DFT results

Within GGA-PBE, hexagonal ZnTe in P6$_3$mc, No. 186 is found to have an energy difference ΔE with respect to the zincblende phase of 5.80 meV per atom.
hexagonal ZnS in P6$_4$22, No. 181 was studied in PET-MAD-S 1.6 (machine-learned potential), where its energy difference ΔE with respect to the zincblende phase equals 182.2 meV per atom.
rock-salt ZnO in Fm-3m was studied in rigid-ion Morse (force field), where its energy difference ΔE with respect to the zincblende phase equals -77.67 meV per atom.
Within PBE+D4, ZnSe in P63/mmc is found to have an energy difference ΔE with respect to the zincblende phase of 256.8 meV per atom.
wurtzite MgSe in P63mc was studied in GGA-PBE, where its energy difference ΔE with respect to the zincblende phase equals -5.30 meV per atom.
Within r²SCAN, BP in P63/mmc (remark: doubtful: it includes the strain energy of another functional's geometry) is found to have an energy difference ΔE with respect to the zincblende phase of 1360 meV per atom.
B1 AlN was studied in revPBE+D3(BJ), where its energy difference ΔE with respect to the zincblende phase equals 9.85 meV per atom.
orthorhombic AlSb in Cmcm, No. 63 was studied in PET-OMAD-S (machine-learned potential) (remark: doubtful: it relaxed to a cell whose proportions differ from the given one's by over 8%), where its energy difference ΔE with respect to the zincblende phase equals 125.8 meV per atom.